According to hybrid DFT (HSE06), the (0 0 1) facet of PtCu8 [I4/mmm] (7.3 Å thick layer) (remark: doubtful) has a density of states N(E) averaged over approximately E_F ± 0.2 eV of 0.212 states/eV per atom.
At the r²SCAN+SOC level, Zn substituting for Ga in SrIn6Ga2 [P4/mmm] (1 in 8) shows a density of states N(E) averaged over approximately E_F ± 0.4 eV of 0.414 states/eV per atom.
At the HISS level, ScNi4Ga [Cmmm] shows a density of states N(E) averaged over approximately E_F ± 0.4 eV of 0.380 states/eV per atom.
According to hybrid DFT (HSE06), the (010) surface of Ba2CaIn2Sb4 [C2/m] (5.1 Å film) (remark: doubtful: this k-mesh is coarse for a metal) has an electron affinity of 3.3 eV.
According to DFT (PBEsol), the (10-10) surface of Hf3RhCo2Al3 [P-62m] (5.9 Å film) (remark: doubtful) has a density of states N(E) averaged over approximately E_F ± 0.2 eV of 0.989 states/eV per atom.
At the SOGGA level, Ag on the Cu site in stannite-type Cu2HgSnSe4 (1/8 substitution) shows a calculated energy gap between occupied and unoccupied states of 0.000 eV.
At the PET-OMAD-S (machine-learned potential) level, Ta2W3Al6 [Amm2] shows a highest zone-center phonon frequency of the computed cell of 437.1 1/cm.
According to PET-OMat-S (machine-learned potential), MnAg6Pt2 [Immm] has a VRH shear modulus G of 36.34 GPa, an aggregate Young's modulus Y (VRH) of 98.66 GPa, a highest zone-center phonon frequency of the computed cell of 170.5 1/cm, an enthalpy of mixing ΔH_mix from the I4/mmm end members MnPt8 and MnAg8 of 5.335 meV/atom, a Poisson's ratio from the Hill-averaged bulk and shear moduli of 0.357 and a longitudinal sound velocity v_l (polycrystalline) of 3.701 km s⁻¹.
At the DFT (r2SCAN) level, a neutral vacancy on the Zn sublattice (site 1 of 3) in Cd4Zn3Se2Te5 [R3m] (42-atom supercell, referenced to the pure elements) shows an E_f of 2.7 eV.
At the DFT (PBEsol) level, the (10-11) facet of Cr2InCl6 [P-31m] (12.7 Å thick layer) shows a surface energy per unit area of 0.1 J m⁻².
According to DFT (r2SCAN), neutral interstitial H in Zr2NbSi2 [P4/mbm] (30-atom simulation cell) has a density of states N(E) averaged over approximately E_F ± 0.4 eV of 0.398 states/eV per atom.
At the DFT (PBEsol) level, a neutral V vacancy in Mg2V2O7 [C2/c] (44-atom cell, from the pure elements) (remark: doubtful: the cell isn't fully relaxed) shows an E_f of 11.5 eV.